DFT results

[hybrid DFT (HSE06)] monoclinic LiBr·2H2O (P2_1/c): calculated band gap Eg = 5.74 eV
[hybrid DFT (HSE06)] monoclinic RbLaPd2H6 (C2/c): calculated minimum direct band gap = 1.51 eV, calculated SOC-corrected band gap = 1.48 eV
[r2SCAN+rVV10] Pd5InSe2 (I4/mmm): E_form = -0.42 eV per atom
[DFT (r2SCAN)] Sc6Sn2P (P-62m): density of electronic states at εF = 0.85 per eV per atom
[DFT (r2SCAN)] ScMgIrSn (F-43m): modulus of elasticity in shear = 42.0 GPa, modulus of elasticity = 114 GPa, negative ratio of transverse to axial strain = 0.35, mass density = 8.94 g cm⁻³, bulk modulus (K) = 128 GPa, universal anisotropic index = 7.5
[r2SCAN+U shifted to the HSE06 gap] monoclinic Ag3UI2Br6 (C2/m): zero-frequency electronic refractive index = 2.22, optical dielectric constant = 4.93, index of refraction at 589 nm = 2.04, optical birefringence (λ → ∞) = 0.195, birefringence value (Δn) at λ = 589 nm = 0.376, direct absorption edge (α = 1 μm⁻¹) = 1.60 eV
[DFT (r2SCAN)] tetragonal TiMn5Al4 (P4/mmm): E_form = -0.27 eV per atom
[r2SCAN+rVV10] tetragonal Rb2BaPa2S7 (I4/mmm): occupied Pa 5f band center relative to the valence band maximum = -1.40 eV, sulfur 3p occupation number per atom = 4.6, occupied S 3p band center relative to the valence band maximum = -1.78 eV